First-principles data

When CaPb2I6 in I-4m2 is calculated with rev-vdW-DF2, the enthalpy of formation is -0.82 eV per atom.

When AlHF2 in P-1 is calculated with r2SCAN meta-GGA, the enthalpy of formation is -2.57 eV per atom.

When yttrium orthoaluminate in R3̄c, No. 167 is calculated with BEEF-vdW, the enthalpy of formation is -3.32 eV per atom. When YAlO3 (perovskite, Pnma) is measured, the formation enthalpy is -3.7589 eV/atom (298 K).

When Li₂BaSiTe₄ in I4̄2m, No. 121 is calculated with r2SCAN meta-GGA, the enthalpy of formation is -1.06 eV per atom.

When TbNiBC in P4/nmm, No. 129 is calculated with r2SCAN meta-GGA, the enthalpy of formation is -0.61 eV per atom.

We ran DFT (PBE) on CsPt₂Ge in R3̄m, No. 166 and found that its enthalpy of formation is -0.30 eV per atom.

When LiAl3B2O8 in Pmc21 is calculated with r2SCAN meta-GGA, the enthalpy of formation is -2.95 eV per atom.

When ScRhSi in Pnma, No. 62 is calculated with r2SCAN meta-GGA, the enthalpy of formation is -1.17 eV per atom.

We ran r2SCAN+rVV10 on Ga₂UO₆ in P3̄1m, No. 162 and found that its enthalpy of formation is -2.61 eV per atom.

We ran r2SCAN meta-GGA on Th₃RuIr₂Sn₃ in P6̄2m, No. 189 and found that its enthalpy of formation is -0.90 eV per atom.

When Gd5Ni2 in C2/c is calculated with r2SCAN meta-GGA, the enthalpy of formation is -0.18 eV per atom.

When LuHfF7 in P42mc is calculated with r2SCAN meta-GGA, the enthalpy of formation is -4.17 eV per atom.

We ran r2SCAN+rVV10 on CsCu₂I₃ in Cmcm, No. 63 and found that its enthalpy of formation is -0.73 eV per atom.

We ran r2SCAN meta-GGA on Y₃Cu₄Ge₄ in Immm, No. 71 and found that its enthalpy of formation is -0.70 eV per atom.

When CsTlF2 in P21/m is calculated with r2SCAN meta-GGA, the enthalpy of formation is -2.34 eV per atom.

When Ni2Sb3P in Pm is calculated with r2SCAN meta-GGA, the enthalpy of formation is -0.18 eV per atom.

When ZrIrSb in F4̄3m, No. 216 is calculated with r2SCAN+rVV10, the enthalpy of formation is -1.09 eV per atom.

We ran r2SCAN meta-GGA on YBe₂ in P6/mmm, No. 191 and found that its enthalpy of formation is 0.04 eV per atom.

When ordered Ge₀.₂₅Si₀.₇₅O₂ in P3₂21, No. 154 is calculated with r2SCAN meta-GGA, the enthalpy of formation is -2.70 eV per atom.

We ran r2SCAN+rVV10 on BaBiO₂I in Cmcm, No. 63 and found that its enthalpy of formation is -2.07 eV per atom.

We ran r2SCAN meta-GGA on CsPt2Ge2 in I4/mmm and found that its enthalpy of formation is -0.50 eV per atom.

We ran r2SCAN meta-GGA on CsCl-type CsF in Pm-3m and found that its enthalpy of formation is -2.78 eV per atom. As measured, CsF (Fm-3m) has a formation enthalpy of -554.7 kJ/mol (298 K).

When Cs₂CaTe₂ in P3̄m1, No. 164 is calculated with r2SCAN+rVV10, the enthalpy of formation is -1.32 eV per atom.

We ran r2SCAN meta-GGA on BaCu in Cmcm, No. 63 and found that its enthalpy of formation is 0.01 eV per atom.

When NdPaN₂Se in P2/m, No. 10 is calculated with r2SCAN meta-GGA, the enthalpy of formation is -2.04 eV per atom.

We ran r2SCAN meta-GGA on lithium magnesium germanate in P2₁/c, No. 14 and found that its enthalpy of formation is -2.35 eV per atom.

We ran r2SCAN+rVV10 on thallium fluoride in P2₁3, No. 198 and found that its enthalpy of formation is -1.86 eV per atom. Measurements on TlF (Pbcm) find a formation enthalpy of -325 kJ/mol (298 K).

When PrIrGe2 in Immm is calculated with r2SCAN meta-GGA, the enthalpy of formation is -0.86 eV per atom.

We ran r2SCAN meta-GGA on CaMo6S8 in R-3 and found that its enthalpy of formation is -1.03 eV per atom.

We ran r2SCAN+rVV10 on thallium tin trichloride in Pnma, No. 62 and found that its enthalpy of formation is -1.23 eV per atom.

When ZrPdAg in I4mm, No. 107 is calculated with r2SCAN meta-GGA, the enthalpy of formation is -0.47 eV per atom.

When SrYPd₂ in P4/mmm, No. 123 is calculated with r2SCAN meta-GGA, the enthalpy of formation is -0.73 eV per atom.